1. orthorhombic Si4C (space group Imm2), Bi at the Si position (BiSi) (site 2 of 5), 1 of 40 replaced: r2SCAN substitutional energy 3.3 eV
2. orthorhombic Ti3SnN (space group Cmcm): HSE06 density of states N(E) averaged over approximately EF ± 0.4 eV 0.420 states/eV per atom
3. tetragonal Mg2Pt9Sn (space group P4/mmm), neutral vacant Pt site (VPt) (site 1 of 4), 24-atom supercell, referenced to the pure elements: optPBE-vdW formation energy 0.8 eV
4. orthorhombic Cs2CuMnI5Cl (space group Fmm2): r2SCAN (remark: doubtful: the cell and its end members may not have kept one structure) mixing energy relative to Cs2CuMnCl6 and Cs2CuMnI6 in the I4/mmm structure 3.639 meV per atom
5. orthorhombic BaIr2In5 (space group Immm), (010) surface, 11.8 Å thick: PBEsol work function φ 3.7 eV
6. orthorhombic Ti5WGe2Si2 (space group Cmmm): HSE06 density of states N(E) averaged over approximately EF ± 0.2 eV 0.506 states/eV per atom
7. ScNb2B4 (space group Immm), (010) surface, 5.0 Å film: PBEsol work function φ 4.3 eV
8. TiTa2Ge2 (space group P4/mbm): PBEsol bulk modulus 189 GPa
9. Fe10GaSn5 (space group Immm): r2SCAN total magnetic moment per atom 1.5 μB/atom
10. trigonal MgBe2P2 (space group P-3m1): HSE06 formation energy from the elements -0.6 eV atom⁻¹
11. hexagonal MnCuGa (space group P-62m): PBEsol formation energy from the elements 0.0 eV atom⁻¹
12. monoclinic barium gallate (space group Cc), Sn at the Ga position (SnGa) (site 1 of 2), 1 of 8 replaced: r2SCAN substitutional energy 2.0 eV